DFT (r2SCAN) predicts that cleavage through a sheet of Mo on Ir sites in the (111) plane of Ir (space group Fm-3m) (3.91 Mo per nm² or 1 per 4 primitive cells of the plane, neutral cell, cut between atomic planes 2.22 Å apart) (remark: this method missed its lab check) has a change in relaxed work of separation per Mo atom (bulk-to-surface segregation energy, negative if embrittling) of 0.36 eV and a relative change in relaxed W<sub>sep</sub> vs. the pure crystal of 4.4 %.